Calculated properties

r2SCAN, against HSE06's band edges predicts that interstitial H in chalcopyrite LiGaTe2 [I-42d] has a defect's donor level, below the conduction-band bottom of 1.36 eV, a defect's acceptor level, above the valence-band top of 1.16 eV, a defect's deepest level, from the nearer band edge of 1.16 eV and a formation energy of interstitial H⁺ at the valence-band top of 0.84 eV. DFT-r2SCAN predicts that a (015) slab of CoNi$_2$ [Immm, no. 71] has a work function of 4.7 eV. DFT-r2SCAN predicts that KSr$_3$Ir$_2$Ta$_2$O$_{12}$ [Pn$\bar{3}$, no. 201] has a density of 8.20 g/cm³, an energy above competing phases of 11 meV/atom, a cohesive energy of 6.06 eV/atom and a states at Fermi level of 0.27 per eV per atom. DFT-r2SCAN gives LiMgZr$_2$Pd$_2$ [P4mm, no. 99] a density of 6.59 g/cm³, an energy above competing phases of -7 meV/atom, a cohesive energy of 4.32 eV/atom and a states at Fermi level of 0.41 per eV per atom. G0W0@r2SCAN (with r2SCAN's spin-orbit coupling added) gives cristobalite-like germanium diselenide [I$\bar{4}$2d, no. 122] a calculated least direct gap by G0W0 with spin-orbit coupling of 2.93 eV and a calculated excess of the least direct gap over the band gap by G0W0 with spin-orbit coupling of 0.21 eV. DFT-HSE06 predicts that Sc4Hf3O12 [R-3] has a calculated least direct gap of 6.02 eV, a density of 6.86 g/cm³ and an energy above competing phases of 16 meV/atom. r2SCAN+rVV10 predicts that GaTeBr [Pnnm] has a bulk modulus of 21 GPa. r2SCAN+rVV10 predicts that WCoP [Pnma, no. 62] has a density of 12.77 g/cm³, an energy above competing phases of -7 meV/atom, a cohesive energy of 6.04 eV/atom and a states at Fermi level of 0.38 per eV per atom. DFT-r2SCAN predicts that Ca$_2$Hf$_3$ZrC$_4$O$_2$ [Pmma, no. 51] has a shear modulus of 141 GPa and a Young's modulus of 336 GPa. G0W0@r2SCAN gives cesium hydride [Pm$\bar{3}$m, no. 221] a calculated band gap by G0W0 of 4.90 eV. Experiment gives CsH (Fm-3m) a band gap of 4.4 eV (at zero pressure). r2SCAN+rVV10 gives In$_3$Al$_3$SiS$_8$ [P4$_2$22, no. 93] a density of 3.34 g/cm³, an energy above competing phases of 23 meV/atom and a cohesive energy of 4.18 eV/atom. DFT-r2SCAN gives WIr$_2$ [P2$_1$/m, no. 11] a spin polarisation of the current, negative for the minority spin of 0.00 %, a lowest plasma frequency of any direction of 2.31 eV, a highest plasma frequency of any direction of 2.81 eV, a resistivity times mean free path of 26.9 10⁻¹⁶ Ω m², a resistivity times mean free path, along the best axis of 24.0 10⁻¹⁶ Ω m² and a resistivity times mean free path, along the worst axis of 29.4 10⁻¹⁶ Ω m². DFT-r2SCAN predicts that WMoO$_6$ [P3, no. 143] has a net magnetic moment of 0.0 μB per atom. DFT-r2SCAN predicts that orthorhombic barium orthosilicate [Pnma, no. 62] has a bulk modulus of 80 GPa. r2SCAN+rVV10 gives Pb$_2$InTe$_2$Br [Cmcm, no. 63] a formation energy of -0.5 eV per atom. r2SCAN+rVV10 gives niobium triselenide [P2$_1$/m, no. 11] a net magnetic moment of 0.0 μB per atom.